Calculated properties

Crystal	Symmetry	Method	Result	lab value
brannerite-type ZnV2O6	C2/m	r2SCAN+U	D_calc 4.37 g/cm3; signed distance to the hull of all other phases (positive above) 1 meV/atom	ZnV2O6 (C2): density 4350 kg/m³, or 4.35 g/cm³
CoPt3O6	Cmmm	HSE	volume 11.0 A^3/atom	-
L21 Pd2MnGe	-	GGA-PBE	D_calc 9.39 g/cm3; signed distance to the hull of all other phases (positive above) 102 meV/atom; crystal binding energy relative to isolated atoms 4.06 eV atom⁻¹; total density of states (TDOS) at EF 0.50 per eV per atom	-
K8Ni5F26	I4/m	a learned potential, on a structure that the potential relaxed and DFT didn't	MLIP-relaxed volume (no DFT relaxation) 18.22 A^3/atom; E_f (MLIP energy and geometry, not DFT-relaxed) -2.264 eV atom⁻¹; MLIP energy above competing phases (MLIP-relaxed structure, no DFT relaxation) 84 meV/atom	-
rhombohedral YOCl	-	optB86b-vdW	D_calc 4.06 g/cm3; signed distance to the hull of all other phases (positive above) -109 meV/atom	-
Nb4Ru	I4/m	GGA-PBE	theoretical electronic band gap 0.00 eV	-
LiFeNi2	Fm-3m	r²SCAN	volume 11.1 A^3/atom	-
TcAl6	Cmcm	r²SCAN	E_f -0.28 eV atom⁻¹	-
Rb2KAuO2	Pnnm	r²SCAN	E_f -1.10 eV atom⁻¹	-
Sc4O	Pm-3m	GGA-PBE	highest magnetic moment on any atom 0.32 Bohr magnetons; magnetic polarization J 0.20 T; magnitude of the spin polarization at the Fermi level 6 %; FM stabilisation energy against the most favourable competing order 1 meV per magnetic atom	-
BiAcTe	I4/mmm	GGA-PBE	D_calc 8.72 g/cm3; signed distance to the hull of all other phases (positive above) -66 meV/atom; crystal binding energy relative to isolated atoms 4.08 eV atom⁻¹; total density of states (TDOS) at EF 0.16 per eV per atom	-
Fe2Co2B3P	P2_1/m	r²SCAN	magnetic moment per atom 0.00 μB/atom	-
Rb3Mg2PbBi3	Pmmn	r2SCAN+rVV10	magnetic moment per atom 0.00 μB/atom	-
Na3ScBr6	Fm-3m	r2SCAN+rVV10	magnetic moment per atom 0.00 μB/atom	-
Ta2CoB2	P4/mbm	GGA-PBE	highest magnetic moment on any atom 1.12 Bohr magnetons; magnetic polarization J 0.00 T; magnitude of the spin polarization at the Fermi level 0.0 %; FM stabilisation energy against the most favourable competing order -13 meV per magnetic atom	-
PbSn(BO3)2	R-3	r²SCAN	E_f -2.15 eV atom⁻¹	-